Computed values

formula	functional	remark	E_TS − E_IS, with the adsorbed reactant as initial state [eV]	E_a,app (from the gas-phase reactant) [eV]
reaction Hf(CH3)2Cp2* → Hf(CH3)2(Cp)* + (Cp)* on Si-terminated HfSi(210) (axes b < c < a)	rev-vdW-DF2	this method missed its lab check; DFT didn't follow the whole path	1.18	-0.10